Calculated properties

According to perturbation theory (r2SCAN), As$_2$Te$_2$Se (P2$_1$/c) (temperature: 600, bands: hse06, carriers: electrons, doping: 19) has an AMSET input high-frequency relative permittivity of 12.9.
At the hybrid DFT (HSE06) level, CuCdSnGeSiAs5 (P1) shows a theoretical E$_g$^dir of 0.65 eV.
At the r2SCAN+rVV10 level, Ta$_2$Si$_2$P$_5$ (R3m) shows a cell volume per atom of 18.4 Å³ per atom.
At the hybrid DFT (HSE06) level, LiTaWO$_6$ (R3) shows a theoretical E$_g$^dir of 4.47 eV and a theoretical E$_g$ (with SOC) of 4.29 eV.
According to DFT (r2SCAN), ordered CuIn$_{0.5}$Al$_{0.5}$Se$_2$ (I$\bar{4}$) has a theoretical E$_g$^dir of 0.69 eV.
At the DFT (r2SCAN) level, a (110)-oriented surface of Zn$_5$Ga$_{12}$O$_2$N$_{14}$ (Pm) shows a γ$_{surf}$ of 1.64 J m⁻².
According to DFT (r2SCAN), a (0001)-oriented surface of LaZnO (R$\bar{3}$m) has a γ$_{surf}$ of 0.99 J m⁻².
At the hybrid DFT (HSE06) level, LiMoO$_2$ (P$\bar{1}$) shows a net magnetic moment μ of 0.00 μB per atom.